First-principles data

With r2SCAN+rVV10, we obtain for Al(NMe2)3 adsorbed on Si(100)-(2×1), with one Cl on each dimer atom (undissociated, 0.85 molecules/nm²) (remark: the gap nearly closes, so it's sensitive to the cell and method; at best metastable, as a reacted form is lower in r2SCAN+rVV10) a smallest interatomic distance between non-bonded adsorbate Al and surface Cl atoms of 3.56 Å.